DFT results

Calculations on Cs3CaNp3S8 (space group #166) with r2SCAN+rVV10 yield a net moment of 0.67 μB per atom.
With DFT (r2SCAN), we obtain for WNi (space group #11) a states at the Fermi level per eV per atom of its element (W 5d) of 0.73 and a states at the Fermi level per eV per atom of its element (Ni 3d) of 0.81.
With DFT (r2SCAN), we obtain for AuV3O9 (space group C2/c) a mean Bader charge (Au) of 1.44 e, a mean Bader charge (V) of 2.28 e and a mean Bader charge (O) of -0.92 e.
With DFT (r2SCAN), we obtain for ZrPdZn2 (space group #11) a quadrupole coupling size (Pd) of 101 MHz, a highest NQR line (Pd) of 28.2 MHz, a field gradient Vzz (Zn) of 2.44 ×10²¹ V/m², a field gradient's asymmetry (Zn) of 0.57, a quadrupole coupling size (Zn) of 7.19 MHz and a highest NQR line (Zn) of 2.04 MHz.
With r2SCAN+rVV10, we obtain for TiNb2Se6 (space group #12) a wavelength (dip in reflectance) of 480 nm and a reflectance (dip in reflectance) of 22 %.
With hybrid DFT (HSE06), we obtain for LiBePO4 (space group R3) a computed least direct gap of 8.40 eV and a computed band gap with spin-orbit coupling of 8.30 eV.
Calculations on Sr2Mg3 (space group #43) with DFT (r2SCAN) yield a mean Bader charge (Sr) of 1.20 e and a mean Bader charge (Mg) of -0.80 e.
Calculations on Ba5Pd2Sb (space group #140) with DFT (r2SCAN) yield a nearest neighbours (Pd–Pd) of 3.02 Å, a nearest neighbours (Ba–Pd) of 3.34 Å and a nearest neighbours (Ba–Sb) of 3.70 Å.
With DFT (r2SCAN), we obtain for Pt4AlSi (space group P4/mmm) a mean interband ε2 from 800 to 2500 nm of 30.
Calculations on LiPuAsO (space group P4/nmm) with DFT (r2SCAN) yield a volume of 16.7 Å³ per atom.
Calculations on Rb2(HF)(BF4)F (space group Cm) with DFT (r2SCAN) yield an electron mass (at 2° from the normal to the bc plane) of 0.54 m_e and an electron mass (across that direction) of 0.57 m_e.
Calculations on SrMg2Sn2 (space group P21/m) with DFT (r2SCAN) yield a plasma frequency of 2.41 eV, a rms Fermi velocity of 6.78 ×10⁵ m/s, a resistivity times mean free path of 74.8 ×10⁻¹⁶ Ω m², a lowest plasma frequency of 0.64 eV, a highest plasma frequency of 3.63 eV and a resistivity times mean free path along best axis of 38.0 ×10⁻¹⁶ Ω m².